Formula  Case  Method  Remark  Isotropic hyperfine coupling constant of ¹⁷⁷Hf [MHz]  Dipolar ¹⁷⁷Hf hyperfine coupling constant T (A∥ = a_iso + 2T) [MHz]
ferroelectric orthorhombic HfO2  O vacancy complexed with an O vacancy, charge -1, spin 1/2, on the O site with 4 Hf at a mean 2.18 Å and the O site with 4 Hf at a mean 2.18 Å, about C1 symmetry, nucleus: Hf with 6 O at 2.06 to 2.22 Å, 3.4 Å from the atom with the most spin  HSE06  hardly checked against measurements for such a metal; this charge is never the stable one; the electron may be partly the host's own; the orbital term is left out, and may be large; the isotropic part lacks core polarization  -15.4  1.47